{"compound": "LaPt2ZnSi(100) surface", "space_group": "P4/nmm", "system": "thickness t = 8.4 Å", "method": "DFT (PBEsol)", "work function Φ [eV]": 3.71}
{"compound": "MoAl(100) surface", "space_group": "P4/nmm", "system": "thickness t = 9.6 Å", "method": "vdW-DF-cx", "work function Φ [eV]": 4.20}
{"compound": "ZrGa2Al(100) surface", "space_group": "I-4m2", "system": "thickness t = 3.9 Å", "method": "r2SCAN+SOC", "work function Φ [eV]": 4.22}
{"compound": "V2Pt3Se5Te5", "space_group": "Cm", "system": "2D sheet, 1-layer slab", "method": "HSE06+D3(BJ)", "remark": "doubtful: this k-mesh is coarse for a metal", "work function Φ [eV]": 4.69}
{"compound": "Mg3Pd2Ag3", "space_group": "P-62m", "system": "(10-10) surface, 6.3 Å film", "method": "DFT (r2SCAN)", "work function Φ [eV]": 4.02}
{"compound": "TiAuAl(11-20) surface", "space_group": "P6_3/mmc", "system": "thickness t = 6.6 Å", "method": "HSE12s", "work function Φ [eV]": 4.75}
{"compound": "La2AgCu(100) surface", "space_group": "Pmn2_1", "system": "thickness t = 9.4 Å", "method": "DFT (PBEsol)", "work function Φ [eV]": 3.21}
{"compound": "CaS2O6", "system": "sodium substitutional on calcium in a sheet, 1-in-4 replacement", "method": "DFT (PBEsol)", "work function Φ [eV]": 7.96}
{"compound": "niobium metal (Nb)", "system": "(001)-cut slab, approximately 14 Å thick, with Ta on the outermost Nb sites", "method": "HSE12", "work function Φ [eV]": 5.06}
{"compound": "Ba2TiMnSe6(10-10) surface", "space_group": "P-3m1", "system": "thickness t = 18.0 Å", "method": "hybrid DFT (HSE06)", "remark": "not the ground state", "work function Φ [eV]": 4.19}
{"compound": "ThCd2", "space_group": "P6/mmm", "system": "(10-11) surface, 10.6 Å film", "method": "mBEEF", "work function Φ [eV]": 3.71}
{"compound": "In6N3PAs2(10-10) surface", "space_group": "P31m", "system": "thickness t = 17.3 Å", "method": "DFT (PBEsol)", "work function Φ [eV]": 4.52}